compound; space group; functional; result
CrGe₂F₆; #15; r²SCAN+U+rVV10; "⟨V_Bader⟩(Cr) 12.9 Å³; ⟨V_Bader⟩(Ge) 22.0 Å³; ⟨V_Bader⟩(F) 14.6 Å³"
Sr-Mg-Ru-Ga compound SrMg₂RuGa; #123; DFT (r2SCAN); "reflectance at 450 nm 33 %; reflectance at 550 nm 39 %; reflectance at 633 nm 38 %; reflectance at 650 nm 37 %"
potassium neodymium protactinium selenide (K₂Nd₂PaSe₆); #12; r²SCAN+rVV10; "number of 3p electrons per potassium atom in filled states 6.0; band center ε_3p − E_VBM of occupied K states -14.59 eV; number of 5d electrons per neodymium atom in filled states 1.8; number of 6d electrons per protactinium atom in filled states 2.4; number of 5f electrons per protactinium atom in filled states 1.8; band center ε_5f − E_VBM of occupied Pa states -1.05 eV"
Sc-Pd-Au compound Sc₃Pd₂Au₃; #189; DFT (r2SCAN); "absorptive part of the interband relative permittivity at 3 eV 11; absorptive part of the interband relative permittivity at 5 eV 9.1"